With PBEsol, we obtain for Na(Ag) in Ag3AsO4 (R3c) (site fraction 1/12) a lattice constant c of 10.45 Å, a mean distance from the doped site to its 4 nearest neighbours of 2.328 Å and a change in volume per atom of -0.132 %.
Calculations on V(N) (q = 0) (site 1 of 8) in YSc6InN8 (R3m) (relative to the pure elements, supercell of 48 atoms) with BEEF-vdW (remark: doubtful: it includes the strain energy of another functional's geometry) yield a defect formation energy of 3.2 eV.